Computed values

r2SCAN+rVV10 run on tetragonal ordered In0.75Al0.25Bi (I-42m) finished: bulk modulus K = 40 GPa
r2SCAN+rVV10 run on orthorhombic Li3GaBi2 (Ibam) finished: bulk modulus K = 28 GPa
DFT-r2SCAN run on hexagonal Ta2Co3Si (P63/mmc) finished: bulk modulus K = 266 GPa
DFT-r2SCAN run on rhombohedral Ba4CeIr2O12 (R-3m) finished: bulk modulus K = 108 GPa